| compound | space group | functional | result |
|---|---|---|---|
| Y8CN3S4 | R-3m | r2SCAN meta-GGA | interband ε_2 at 3 eV 2.8; interband ε_2 at 5 eV 5.0 |
| TiRhPtIn | I-4m2 | r2SCAN meta-GGA | interband ε_2 at 0.5 eV 46; interband ε_2 at 0.75 eV 34; interband ε_2 at 1 eV 28; interband ε_2 at 1.25 eV 24; interband ε_2 at 1.5 eV 19; interband ε_2 at 2 eV 30 |
| Sr3Mg4Sn4 | Immm | r2SCAN meta-GGA | interband ε_2 at 3 eV 18; interband ε_2 at 5 eV 4.5 |
| TiBiSb | Ima2 | r2SCAN meta-GGA | interband ε_2 at 0.5 eV 45; interband ε_2 at 0.75 eV 41; interband ε_2 at 1 eV 32; interband ε_2 at 1.25 eV 36; interband ε_2 at 1.5 eV 32; interband ε_2 at 2 eV 30 |
| EuCrAmSnO6 | F-43m | r2SCAN+U | interband ε_2 at 3 eV 0.51; interband ε_2 at 5 eV 2.6 |
| ordered YGa1.5Al1.5 | R-3m | r2SCAN meta-GGA | interband ε_2 at 0.5 eV 100; interband ε_2 at 0.75 eV 68; interband ε_2 at 1 eV 53; interband ε_2 at 1.25 eV 46; interband ε_2 at 1.5 eV 41; interband ε_2 at 2 eV 31 |
| Ni4ZnB | Immm | r2SCAN meta-GGA | interband ε_2 at 3 eV 8.8; interband ε_2 at 5 eV 7.2 |
| Sr2Pd4Sn3Sb | P-4m2 | r2SCAN meta-GGA | interband ε_2 at 0.5 eV 49; interband ε_2 at 0.75 eV 43; interband ε_2 at 1 eV 45; interband ε_2 at 1.25 eV 29; interband ε_2 at 1.5 eV 16; interband ε_2 at 2 eV 9.0 |
| Zr2Pt2Cu2InAl | P-4m2 | r2SCAN meta-GGA | interband ε_2 at 3 eV 13; interband ε_2 at 5 eV 14 |
| DyReB4 | Pbam | r2SCAN meta-GGA | interband ε_2 at 0.5 eV 56; interband ε_2 at 0.75 eV 21; interband ε_2 at 1 eV 11; interband ε_2 at 1.25 eV 16; interband ε_2 at 1.5 eV 17; interband ε_2 at 2 eV 15 |
| Tl2AgCuSe4 | I-4 | r2SCAN+rVV10 | interband ε_2 at 0.5 eV 7.3; interband ε_2 at 0.75 eV 8.2; interband ε_2 at 1 eV 12; interband ε_2 at 1.25 eV 16; interband ε_2 at 1.5 eV 12; interband ε_2 at 2 eV 8.0 |
| Ca3Ag2 | Immm | r2SCAN meta-GGA | interband ε_2 at 0.5 eV 43; interband ε_2 at 0.75 eV 31; interband ε_2 at 1 eV 24; interband ε_2 at 1.25 eV 19; interband ε_2 at 1.5 eV 15; interband ε_2 at 2 eV 5.6 |